Task: estimate the rev-vdW-DF2 result for an ordered monolayer of the thiol C18H38S (R-SH → RS* + ½ H2, R = octadecyl) on uncoated ZrN(100) substrate (remark: this kind of calculation missed its lab check).
Answer: surface density that minimises the energy per adsorbed molecule (3.18, 3.82 and 4.77 compared) 3.82 molecules/nm²

Q: What does PBEsol on HSE06 geometries give for the Sc-vacancy pair (Sc<sub>Al</sub>–V<sub>Al</sub>) in 2H-AlN (charge -1, spin 1, about Cs symmetry, nucleus: Sc with 5 N at 1.96 to 2.73 Å, part of the defect, 4.32 Å from the atom with the most spin) (remark: not checked against measurements)?
A: The C<sub>Q</sub>(⁴⁵Sc) is -28.8 MHz.

Q: What does HSE06 + transition-state theory with a kT/h prefactor give for a gallium dangling bond back-bonded to three nitrogen atoms near the interface of SiO<sub>2</sub> on polar GaN faces (0.7 Å into the GaN from interface 1, the Ga face, (0001), of GaN against SiO2, total charge 0, reaction: among the atoms of Ga-F + H2O, a step that breaks Ga-O, Ga-F and O-H and forms Ga-O, Ga-O and F-H) (remark: one path at one site in one model; a more direct path may be much lower; an end point may not be fully relaxed; may include a change elsewhere in the stack; not checked against measurements)?
A: The common logarithm of the forward rate coefficient in s⁻¹, with zero-point correction, at 125 °C is -4.9 and the common logarithm of the forward rate coefficient in s⁻¹, with zero-point correction, at 400 °C is 2.6.

Task: estimate the PBEsol on HSE06 geometries result for the Al-F pair (Al<sub>Si</sub>–F<sub>O</sub>) in zircon-type HfSiO<sub>4</sub> (charge -1, spin 1/2, about Cs symmetry, nucleus: O with 1 Si at 1.60 Å and 2 Hf at 2.18 to 2.19 Å, 2.18 Å from the atom with the most spin, mean of 2 alike) (remark: this charge is never the stable one).
Answer: isotropic part of the ¹⁷O hyperfine tensor 5.82 MHz, anisotropic ¹⁷O hyperfine coupling constant b (A∥ = a + 2b) -0.68 MHz and Voronoi spin population of the atom 0.032 electrons